PBEsol+DMFT run on Mo2IrCo5 (Amm2), +2.25% shear strain between [010] and [100] finished: largest persistent d-electron local moment in the paramagnet = 0.374 μB, largest instantaneous d-shell magnetic moment = 1.772 μB, quasiparticle mass renormalization = 1.558
PBEsol+DMFT run on NiVCl₄I₂ (C2/m) finished: largest persistent d-electron local moment in the paramagnet = 2.113 μB, largest instantaneous d-shell magnetic moment = 2.483 μB
PBEsol+DMFT run on Pd₃Se₄ (C2/m) finished: largest persistent d-electron local moment in the paramagnet = 0.043 μB, largest instantaneous d-shell magnetic moment = 0.934 μB, quasiparticle mass renormalization = 1.058
PBEsol+DMFT run on PtV2S6 (C2/m), +1% uniaxial strain along [010] finished: largest persistent d-electron local moment in the paramagnet = 0.088 μB, largest instantaneous d-shell magnetic moment = 1.750 μB, quasiparticle mass renormalization = 1.070
PBEsol+DMFT run on NiRb₃O₂ (P4₂/mnm), uniaxial strain ε = +1.5% along [110] finished: largest persistent d-electron local moment in the paramagnet = 1.043 μB, largest instantaneous d-shell magnetic moment = 1.198 μB
PBEsol+DMFT run on Mo3CrN4 (R-3m) finished: largest persistent d-electron local moment in the paramagnet = 2.658 μB, largest instantaneous d-shell magnetic moment = 2.918 μB
PBEsol+DMFT run on MoZrHfS₆ (P3̄1c) finished: largest persistent d-electron local moment in the paramagnet = 1.440 μB, largest instantaneous d-shell magnetic moment = 2.180 μB
PBEsol+DMFT run on AlCo₄Mn₃ (Cmmm), (001) in-plane biaxial strain of +1.5% finished: largest persistent d-electron local moment in the paramagnet = 3.199 μB, largest instantaneous d-shell magnetic moment = 3.434 μB
PBEsol+DMFT run on CuFeAg₂P₂O₈ (P4̄) finished: largest persistent d-electron local moment in the paramagnet = 3.827 μB, largest instantaneous d-shell magnetic moment = 3.852 μB
PBEsol+DMFT run on PtCr (P4/mmm) finished: largest persistent d-electron local moment in the paramagnet = 1.957 μB, largest instantaneous d-shell magnetic moment = 2.777 μB, quasiparticle mass renormalization = 3.713
PBEsol+DMFT run on TaNbWMo (F-43m) finished: largest persistent d-electron local moment in the paramagnet = 0.051 μB, largest instantaneous d-shell magnetic moment = 1.739 μB, quasiparticle mass renormalization = 1.046
PBEsol+DMFT run on NiPd₂Cr (I4̄m2) finished: largest persistent d-electron local moment in the paramagnet = 3.973 μB, largest instantaneous d-shell magnetic moment = 4.122 μB
PBEsol+DMFT run on VTa₂O₆ (P4₂/mnm) (remark: not the ground state) finished: largest persistent d-electron local moment in the paramagnet = 2.896 μB, largest instantaneous d-shell magnetic moment = 2.997 μB
PBEsol+DMFT run on V₄SSe₆Te (Cm) finished: largest persistent d-electron local moment in the paramagnet = 0.636 μB, largest instantaneous d-shell magnetic moment = 1.906 μB, quasiparticle mass renormalization = 1.617
PBEsol+DMFT run on Hf2TaV3C4 (P-3m1), on the lattice of Ti2TaV3C4 finished: largest persistent d-electron local moment in the paramagnet = 0.586 μB, largest instantaneous d-shell magnetic moment = 1.851 μB, quasiparticle mass renormalization = 1.574
PBEsol+DMFT run on TiWAl10 (P312) finished: largest persistent d-electron local moment in the paramagnet = 0.412 μB, largest instantaneous d-shell magnetic moment = 1.695 μB, quasiparticle mass renormalization = 1.181
PBEsol+DMFT run on SrMoO3 (Imma), +2.25% shear strain between [100] and [001] finished: largest persistent d-electron local moment in the paramagnet = 0.499 μB, largest instantaneous d-shell magnetic moment = 1.768 μB, quasiparticle mass renormalization = 1.528
PBEsol+DMFT run on CrFeB4 (P6/mmm) finished: largest persistent d-electron local moment in the paramagnet = 1.147 μB, largest instantaneous d-shell magnetic moment = 2.149 μB, quasiparticle mass renormalization = 2.348
PBEsol+DMFT run on BiCoLa₄Sb (Amm2), uniaxial strain ε = -1.5% along [100] finished: largest persistent d-electron local moment in the paramagnet = 0.087 μB, largest instantaneous d-shell magnetic moment = 1.380 μB, quasiparticle mass renormalization = 1.032
PBEsol+DMFT run on VSi₄C₄Sn (Cm) finished: largest persistent d-electron local moment in the paramagnet = 0.803 μB, largest instantaneous d-shell magnetic moment = 1.926 μB
PBEsol+DMFT run on CdNi₃ (I4/mmm), at the lattice parameters of Ni₃Zn finished: largest persistent d-electron local moment in the paramagnet = 0.194 μB, largest instantaneous d-shell magnetic moment = 0.966 μB, quasiparticle mass renormalization = 1.857
PBEsol+DMFT run on MoSSe (Cm) finished: largest persistent d-electron local moment in the paramagnet = 0.000 μB, largest instantaneous d-shell magnetic moment = 1.741 μB
PBEsol+DMFT run on Cr4AgCdSe8 (F-43m) finished: largest persistent d-electron local moment in the paramagnet = 3.249 μB, largest instantaneous d-shell magnetic moment = 3.464 μB
PBEsol+DMFT run on TiNb₂VN₄ (P3m1) finished: largest persistent d-electron local moment in the paramagnet = 0.195 μB, largest instantaneous d-shell magnetic moment = 1.687 μB, quasiparticle mass renormalization = 1.203